Simulation summary

At the DFT (r2SCAN) level, YOs2P2 (yttrium osmium phosphide) (I4/mmm) shows a net magnetization of 0.00 Bohr magnetons per atom.
At the r2SCAN+rVV10 level, AuSiAs (Cc) shows a net magnetization of 0.00 Bohr magnetons per atom.
According to DFT (r2SCAN), Zr2Pt intermetallic (Fd-3m) has a net magnetization of 0.00 Bohr magnetons per atom.
At the r2SCAN+rVV10 level, LaSbAs (Cmce) shows a net magnetization of 0.00 Bohr magnetons per atom.